| compound | symmetry | system | theory | result |
|---|---|---|---|---|
| InGa4P2As3 | R3m | (0001) in-plane biaxial strain of +2.4% | hybrid DFT (HSE06) | theoretical lowest direct bandgap 1.042 eV; total energy per atom referenced to zero strain 13.24 meV per atom; mean in-plane stress (negative in compression) 3.695 GPa |
| half-Heusler TiPtGe | F-43m | - | hybrid DFT (HSE06) | theoretical lowest direct bandgap 2.589 eV |
| CuInGeS4 | I-4 | at the lattice parameters of CuInSiS4 | hybrid DFT (HSE06) | theoretical lowest direct bandgap 2.569 eV |
| InGaAl6N8 | P3m1 | - | hybrid DFT (HSE06) | theoretical lowest direct bandgap 2.318 eV |